Calculated properties

diffusion Monte Carlo on cohesion (with LDA's fixed nodes) gives AlB3C3 [R-3c] an atomisation energy per atom calculated with diffusion QMC of 6.38 eV atom⁻¹.

diffusion Monte Carlo on cohesion (with LDA's fixed nodes) predicts that beta-B2O3 [Cmc21] has an atomisation energy per atom calculated with diffusion QMC of 6.72 eV atom⁻¹. When B2O3 (phase not stated) is measured, the cohesive energy is 748.81 kcal/mol (single crystal, 0 K).